HfZrMnFe [F-43m] | DFT-r2SCAN | ε2^inter(3 eV) 13 | ε2^inter(5 eV) 12
C11H10N2O5 [P-1] | r2SCAN+rVV10 | hole effective mass at 7° from the a axis 22 m_e
ScFe4Zn8 [I4/mmm] | DFT-r2SCAN | L* 79 | a* (CIELAB colour) -1 | colour coordinate b* -2 | chroma (C*ab) 2
Na2LiCdBr5 [Cmc21] | r2SCAN+rVV10 | average electron effective mass 0.35 m_e
TlAg2IrCl6 [R-3] | r2SCAN+rVV10 | formation enthalpy -0.79 eV per atom
RuPdZnSn [Pmmm] | DFT-r2SCAN | orbital-resolved DOS at EF for Ru 4d (eV⁻¹ per Ru atom) 0.72 | orbital-resolved DOS at EF for Pd 4d (eV⁻¹ per Pd atom) 0.23 | orbital-resolved DOS at EF for Zn 3d (eV⁻¹ per Zn atom) 0.008 | orbital-resolved DOS at EF for Sn 5s (eV⁻¹ per Sn atom) 0.029 | orbital-resolved DOS at EF for Sn 5p (eV⁻¹ per Sn atom) 0.30
CaSc2Ni3 [P4/mmm] | DFT-r2SCAN | number of electrons in occupied 3d states per Sc atom 2.0 | occupied Sc 3d band center relative to the Fermi level -2.11 eV | number of electrons in occupied 3d states per Ni atom 9.0 | occupied Ni 3d band center relative to the Fermi level -1.83 eV
Zn2Al [P-3m1] | DFT-r2SCAN | absolute value of eQV_zz/h at the aluminum nucleus 1.42 MHz | frequency of the uppermost Al NQR line 0.427 MHz
PdP2O6 [Pmna] | DFT-HSE06 | computed E_gap 3.97 eV
Zr3Fe7Co2 [R-3m] | DFT-r2SCAN | maximum ρλ over the transport axes 19.2 ×10⁻¹⁶ Ω m² | degree of spin polarization of the current 59 %
La6ScIn2 [C2/m] | DFT-r2SCAN | plasma frequency 1.74 eV | √⟨v_F²⟩ 2.18 ×10⁵ m/s | interconnect figure of merit ρλ 38.6 ×10⁻¹⁶ Ω m² | ωp,min 1.39 eV | largest principal plasma frequency 2.18 eV | resistivity × MFP along the best axis 27.3 ×10⁻¹⁶ Ω m²
SrPd6SiAs3 [P-6m2] | DFT-r2SCAN | average Bader charge of Sr 1.38 e | average Bader charge of Pd -0.23 e | average Bader charge of Si 0.67 e | average Bader charge of As -0.23 e